First-principles data

a single Ru adatom at an Mn-decorated B step of Ru(0001) (triangular microfacet, Mn in every third edge site) was studied in RPBE (remark: the same calculation in r2SCAN+rVV10 missed its lab check on barriers; the saddle is unconfirmed; functionals disagree on its spin; the added element's arrangement is assumed), where its step-edge crossing barrier for a downward hop, referenced to the adatom at the upper edge equals 0.701 eV and its saddle-point energy for hopping down the step relative to the terrace-diffusion saddle point equals 0.182 eV.